Simulation summary

compound	space group	functional	result
La4S7	I-42m, No. 121	r²SCAN	bulk modulus B0 78 GPa
Ca2NiPdSn4	Amm2, No. 38	r²SCAN	mean Bader atomic volume of calcium 14.5 Å3; mean Bader atomic volume of nickel 17.6 Å3; mean Bader atomic volume of palladium 22.9 Å3; mean Bader atomic volume of tin 27.6 Å3